Calculated properties

Q: What does PBEsol give for the band of the antisymmetric C-H stretch of CH3 bonded to Al (4 modes per cell) at the reacting site after the step Si-H* + AlMe3 → Si-AlMe2* + CH4 on H-terminated Si(100)-(2×1) (one H per dimer atom) (1.2 nm² per periodic cell) (remark: not checked against measurements; the product may have lower forms)?
A: The integrated IR absorption intensity per cell, polarised along the surface normal is 6.7 km/mol.

Task: estimate the PBEsol result for the band of the antisymmetric C-H stretch of CH3 bonded to O (6 modes per cell) at the reacting site after the step O-H* + Hf(OMe)4 → O-Hf(OMe)3* + MeOH on hydroxylated α-cristobalite SiO2(101) (single silanols, 4.9 OH/nm²) (1.6 nm² per periodic cell) (remark: not checked against measurements; the product may have lower forms).
Answer: integrated IR absorption intensity per cell, polarised along the surface normal 14 km/mol